First-principles data

formula, symmetry, system, functional, remark, result
monoclinic Si₄C₃Ge, "Pm, No. 6", "+2% equibiaxial strain in (001), other strain components zero", PBEsol, -, average DOS within approximately ±0.2 eV of the Fermi level 0.124 states/eV per atom; strain-induced change in total energy 11.05 meV/atom; ⟨σ_∥⟩ (tension positive) 6.924 GPa
CaZrCd4Sb4, P2/m, -0.5% biaxial strain in the (001) plane, PBE, doubtful, average DOS within approximately ±0.2 eV of the Fermi level 0.337 states/eV per atom
SnGeSi2P4, I-4, -, PBE, -, average DOS within approximately ±0.2 eV of the Fermi level 0.252 states/eV per atom
trigonal ZrSe₂, "P3̄m1, No. 164", in the PtSe₂ lattice, r2SCAN+rVV10, doubtful: it relaxed to a cell whose proportions differ from the given one's by over 8%, average DOS within approximately ±0.2 eV of the Fermi level 0.092 states/eV per atom
cubic CoSi, "F4̄3m, No. 216", -, rSCAN, -, average DOS within approximately ±0.2 eV of the Fermi level 0.469 states/eV per atom; mean magnitude of the group velocity on the Fermi surface 6.150 10⁵ m/s
hexagonal LaRu₃Si₂, "P6/mmm, No. 191", uniaxial strain ε = +1.5% along [0001], PBE, -, average DOS within approximately ±0.2 eV of the Fermi level 0.917 states/eV per atom; strain-induced change in total energy 1.620 meV/atom; uniaxial stress (tension positive) 2.242 GPa
orthorhombic Hf₄ZrC₂N₃, "Imm2, No. 44", "+1% equibiaxial strain in (001), other strain components zero", PBE, -, average DOS within approximately ±0.2 eV of the Fermi level 0.273 states/eV per atom; strain-induced change in total energy 4.346 meV/atom; ⟨σ_∥⟩ (tension positive) 5.978 GPa
rhombohedral ordered In₀.₅GaAl₀.₅Se₃, "R3, No. 146", (0001)-plane biaxial strain: +2.4%, PBE+D3(BJ), doubtful, average DOS within approximately ±0.2 eV of the Fermi level 0.018 states/eV per atom
permingeatite (Cu₃SbSe₄), -, -, PBE, -, average DOS within approximately ±0.2 eV of the Fermi level 0.368 states/eV per atom
cubic Mg₇Zr, "Fm3̄m, No. 225", -, PBEsol, doubtful, average DOS within approximately ±0.2 eV of the Fermi level 0.947 states/eV per atom
rhombohedral PbSi₄C₃Ge₂, "R3m, No. 160", under 6 GPa pressure, LDA, -, average DOS within approximately ±0.2 eV of the Fermi level 0.171 states/eV per atom
GaVGe2, R3m, at 1 GPa, LDA, -, average DOS within approximately ±0.2 eV of the Fermi level 0.667 states/eV per atom; mean magnitude of the group velocity on the Fermi surface 4.419 10⁵ m/s